PbCdSTe in R3m by PET-MAD-S 1.6 (machine-learned potential) → lowest zone-center optical phonon frequency (negative if imaginary) 38.88 cm^-1
Hg4SSeTe2 in I-42m by PBEsol → lowest zone-center optical phonon frequency (negative if imaginary) 17.76 cm^-1
trigonal CoPdAg<sub>2</sub>In in P3m1, biaxial ε<sub>∥</sub> = +0.8%, (0001) plane by r2SCAN → lowest zone-center optical phonon frequency (negative if imaginary) 89.34 cm^-1
tetragonal MgCoNi<sub>2</sub>C in P4/mmm by PBEsol → lowest zone-center optical phonon frequency (negative if imaginary) 134.9 cm^-1